DFT results

| Formula | System | Theory | Remark | Result |
|---|---|---|---|---|
| interstitial C at the 52.2° Σ75 asymmetric GB in bcc Mo with (3 -4 0)/(2 -11 10) planes | site ranked 72 of 140 by stability with a machine-learned interatomic potential (1 = most stable), 0.67 solute atoms/nm² | LAK + Landauer transport | the same calculation in r2SCAN missed its lab check on pure metals' clean boundaries | additional specific resistance due to the solute 0.013 fΩ m²; ASR (area-specific resistance) 1.01 fΩ m²; mean reflection coefficient for electrons arriving from the (3 -4 0) grain 53.8 %; mean reflection coefficient for electrons arriving from the (2 -11 10) grain 53.1 %; area-normalized Landauer conductance 0.5287 ×10¹⁵ S/m² |
| molybdenum at a Σ7 (0001) twist boundary in hexagonal close-packed ruthenium | dopant on Ru site, 0.75 dopant atoms/nm² | LAK + Landauer transport | the same calculation in r2SCAN missed its lab check on pure metals' clean boundaries; may not be converged | additional specific resistance due to the solute 0.010 fΩ m²; ASR (area-specific resistance) 0.643 fΩ m²; mean electron reflection probability 52.1 %; area-normalized Landauer conductance 0.8106 ×10¹⁵ S/m² |
| cobalt at the Σ5 [001](310) symmetrical tilt grain boundary in fcc copper | dopant on Cu site, 1.24 dopant atoms/nm² | LDA + Landauer transport | the same calculation in r2SCAN missed its lab check on pure metals' clean boundaries; the functionals differ widely on the added resistance; what a magnetic solute adds depends strongly on the functional; may not be converged | additional specific resistance due to the solute 0.101 fΩ m²; ASR (area-specific resistance) 0.250 fΩ m²; mean electron reflection probability 22.3 %; area-normalized Landauer conductance 0.8922 ×10¹⁵ S/m² |